Calculated properties

Task: estimate the r²SCAN result for vacancy-mediated Pd diffusion on the Zr sublattice in B1 zirconium nitride (path: the lowest for long-range travel) (remark: not checked against measurements).
Answer: barrier height for migration 2.84 eV

Q: What does r²SCAN give for an N vacancy near the interface of SiO2 on Si3N4 (model 2) (1.2 Å into the amorphous Si3N4 from interface 2, at a site bonded to 3 Si, Fermi level at the VBM of amorphous Si3N4, against N2 molecules) (remark: one site in one model; the defect moves or rebonds away from this site; not checked against measurements)?
A: The E_form(q = +1) is 2.69 eV.

Task: estimate the B2GP-PLYP-D3(BJ)//ωB97X-D3(BJ) result for the gas-phase dissociative ionization e⁻ + Fe(CO)4(PMe3) → Fe(CO)3(PMe3) + CO⁺ + 2 e⁻ (remark: not checked against measurements; the double hybrid and the other functionals disagree; a ground state's spin is unsure; spin-contaminated).
Answer: thermodynamic threshold energy at 0 K 18.07 eV

Task: estimate the r²SCAN result for an Ag atom inserted into amorphous SiBCN containing 8% H (-1 charge state, Fermi level at the middle of the gap, averaged over supercells using the most stable site in each) (remark: not checked against measurements; the glass is a bond-switching model; the guest binds to a flaw of the glass in some cells).
Answer: solution energy relative to bulk Ag 0.73 eV and formation energy with μ_Ag set to the energy of an isolated Ag atom -2.14 eV